Calculated properties

trigonal Sr₂Gd₂O₅ (P3̄m1, trigonal) was studied in r2SCAN, where its E_form equals -3.4 eV/atom.
Within r2SCAN+U, orthorhombic CuNiPtO₄ (Imma, orthorhombic) is found to have an E_form of -0.9 eV/atom.
orthorhombic Zr₂TiN₄ (Pnma, orthorhombic) was studied in r2SCAN, where its E_form equals -1.7 eV/atom.
trigonal ScSiO₃ (P3̄1m, trigonal) was studied in r2SCAN, where its E_form equals -3.2 eV/atom.
CuZnNiO3 (P-1) was studied in r2SCAN+U, where its E_form equals -1.2 eV/atom.
Al2(CO3)2(O2) (Pbam) was studied in r2SCAN+rVV10, where its E_form equals -1.9 eV/atom.
tetragonal Mn₃Co₂Al₃ (P4/mmm, tetragonal) was studied in r2SCAN, where its E_form equals -0.3 eV/atom.
Within r2SCAN, hexagonal PdVSe₄ (P6₃/mmc, hexagonal) is found to have an E_form of -0.5 eV/atom.
orthorhombic Cu₅InSe₄ (Pmc2₁, orthorhombic) was studied in r2SCAN+rVV10, where its E_form equals -0.3 eV/atom.
Measurements on Fe3O4 (Fd-3m) find a formation enthalpy of -1116.7 kJ/mol, or -1.6534 eV/atom (298 K). Within r2SCAN+U, Fe3O4 (Pmma) is found to have an E_form of -1.6 eV/atom.
cubic Cu₂Be (Fd3̄m, cubic) was studied in r2SCAN, where its E_form equals 0.0 eV/atom.
Within r2SCAN, orthorhombic Sc₃AlN₄ (Cmc2₁, orthorhombic) is found to have an E_form of -2.0 eV/atom.